rutile MgF2 (No. 136)
functional: r2SCAN-L
formation energy per atom: -3.68 eV/atom
observed: formation enthalpy = -3.809 eV/atom (single crystal, 298 K)

kamiokite (Fe2Mo3O8)
functional: DFT-LDA
formation energy per atom: -1.91 eV/atom